Simulation summary

Formula & Case & Functional & Remark & Result \\
\hline
monoclinic HfO2 & substitutional barium impurity at the hafnium site complexed with a missing oxygen atom, charge -3, spin 1/2, on the O site with 3 Hf at a mean 2.08 Å, about C1 symmetry, nucleus: O with 4 Hf at 2.13 to 2.23 Å, 5.32 Å from the atom with the most spin & r2SCAN on HSE06 geometries & in a test radical the isotropic part was over 25% off the all-electron value & isotropic ¹⁷O hyperfine coupling a -9.80 MHz; axial ¹⁷O hyperfine coupling b (A∥ = a + 2b) -0.89 MHz \\
alpha-Al2O3 & substitutional gallium impurity at the aluminum site complexed with a substitutional lanthanum impurity at the aluminum site, charge -1, spin 1/2, about C1 symmetry, nucleus: O with 3 Al at 1.81 to 1.92 Å and 1 Ga at 1.98 Å, 1.98 Å from the atom with the most spin & HSE & this charge is never the stable one & isotropic ¹⁷O hyperfine coupling a -164 MHz; axial ¹⁷O hyperfine coupling b (A∥ = a + 2b) -17.3 MHz; quadrupole coupling eQVzz/h of ¹⁷O 1.94 MHz; field-gradient asymmetry η 0.79; net spin on the atom (in its Voronoi cell) 0.113 electrons; net s spin on the atom (in its PAW sphere) 0.018 electrons \\